Calculated properties

osmium silicide Os2Si3 (P-4c2) by GW (G0W0 from r²SCAN) => computed energy gap 1.07 eV; vs measured: Os2Si3 (Ru2Si3 type, orthorhombic, Pbcn): band gap 2.3 eV (300 K, direct)
chalcopyrite ZnGeSb2(114) slab by r²SCAN+rVV10 => surface energy per unit area 0.71 J/m2